According to hybrid DFT (HSE06), monoclinic GaAlRh2Ir2Ca4 in #5 has an average volume per atom of 20.4 A^3/atom. At the r2SCAN+rVV10 level, orthorhombic CoCaO2 in #65 shows an average volume per atom of 11.8 A^3/atom. At the DFT (r2SCAN) level, HfTi3Ga2Si4 in Cm shows an average volume per atom of 15.4 A^3/atom. According to HSE06+D3, BeSe in P-3m1 has an average volume per atom of 18.4 A^3/atom.